Calculated properties

compound; space group; case; method; remark; result
Nb2Mo3; R-3m, No. 166; -; r2SCAN meta-GGA; -; average DOS within approximately ±0.4 eV of the Fermi level 0.543 states/eV per atom
Ti2RuNi2Al5; P4/mmm, No. 123; (101) facet, 11.4 Å slab; HISS; doubtful: it includes the strain energy of another functional's geometry; surface energy γ 2.51 J/m^2
Mn3Ga; P2_1/m, No. 11; Ge atom occupying a Ga lattice site (Ge_Ga), 1 in every 8 substituted; DFT (PBEsol); doubtful: the cells may be in different spin or electronic states, so their differences needn't come from the stated change; total spin magnetic moment of the cell 9.773 μB
Cd3Zn2S4Te; Imm2, No. 44; neutral Te on the Zn site (Te_Zn) (next to 4 S), 30-atom supercell, referenced to the pure elements; PET-OMAD-S (machine-learned potential); -; E_f 3.09 eV
NaBe4As3; R-3m, No. 166; neutral As vacancy (V_As) (4-fold site), 32-atom supercell, referenced to the pure elements; PBEsol+D3(BJ); doubtful: it includes the strain energy of another functional's geometry; E_f 3.40 eV
Cs2AgBiCl6 double perovskite; Fm-3m; Pb substituting for Ag, 1 in 4; DFT-LDA; doubtful; "total spin magnetic moment of the cell 0.001 μB; highest spin moment of any atom 0.000 μB"
BaCrO4; Pnma; W substituting for Cr, 1 in 8; DFT (PBEsol); doubtful: two programs disagree under PBEsol; substitution energy E_sub -0.91 eV
Ir4Zn3Si; I4/mmm, No. 139; neutral Ir on the Zn site (Ir_Zn) (14-fold site), 32-atom supercell, referenced to the pure elements; optPBE-vdW; doubtful: it includes the strain energy of another functional's geometry; E_f 1.79 eV
PbHfO3; R-3; (10-11) surface, 13.9 Å film; r2SCAN+SOC; -; valence band maximum below the vacuum level 5.55 eV
TaSiC2; Cm, No. 8; (010) facet, 4.9 Å slab; HSE06 hybrid DFT; doubtful: it includes the strain energy of another functional's geometry; surface energy γ 2.00 J/m^2
Ca2Ni4InSi3; P-4m2, No. 115; neutral Ca vacancy (V_Ca), 30-site supercell; DFT (PBEsol); -; average DOS within approximately ±0.4 eV of the Fermi level 0.591 states/eV per atom
Mg3Ru3Ga2B; P-62m; neutral B-on-Ru antisite, 27-atom cell, from the pure elements; r2SCAN+SOC; -; E_f 1.26 eV